DFT results

| compound | symmetry | case | functional | remark | result |
|---|---|---|---|---|---|
| tetragonal Zr2MgGe | P4/mmm | - | GGA-PBEsol | - | lowest optical phonon at the zone centre (negative if imaginary) 137.6 cm⁻¹ |
| cubic V4TaHf | F-43m | - | HSE06 | - | density of states within about 0.2 eV of the Fermi level 1.622 states/eV per atom |
| BaSrAg2Te2F2 | P4mm | - | GGA-PBEsol | - | hole mass (harmonic mean over directions) 0.430 m_e; shear modulus (Hill average) 20.64 GPa; Young's modulus (Hill average) 54.52 GPa; elastic constant C11 94.10 GPa; elastic constant C12 31.01 GPa |
| tetragonal AlLaSi | I41md | - | PET-OMAD-S (machine-learned potential) | - | volume 22.3 Å³ per atom |
| V5Mo3 | P4/mmm | on the lattice of Ta5Mo3 | HSEsol+SOC | - | theoretical band gap 0.00 eV |
| cubic SnAu7 | Fm-3m | - | HSE12s | - | lowest optical phonon at the zone centre (negative if imaginary) 35.96 cm⁻¹ |
| Ca2PtAuP2 | P-6m2 | +4.5% biaxial strain in the (001) plane | r²SCAN | - | volume 21.6 Å³ per atom |
| monoclinic FeMnCa4N4 | Cm | - | GGA-PBEsol | not the ground state | mean distance from Fe to its 3 nearest neighbours 1.841 Å; mean distance from Mn to its 3 nearest neighbours 1.790 Å |
| tetragonal Al2GeS | I-42d | - | GGA-PBEsol | - | hole mass (harmonic mean over directions) 0.537 m_e |
| Al3Ga2Sb2As3 | Cm | -1% biaxial strain in the (001) plane | HSE06 | - | longest distance from Ga to its first shell of neighbours 2.625 Å; strain normal to the (001) plane 0.745 % |
| orthorhombic SbAsOS2 | Cmc21 | - | rVV10 | - | density 4.187 g/cm³; mean distance to the nearest neighbour 2.233 Å; lattice constant a 3.762 Å; lattice constant b 13.98 Å; lattice constant c 8.347 Å; mean distance from As to its nearest neighbour 1.774 Å |
| trigonal Al3YSc2N6 | P3m1 | - | LDA | doubtful: it includes the strain energy of another functional's geometry | formation energy -1.83 eV per atom |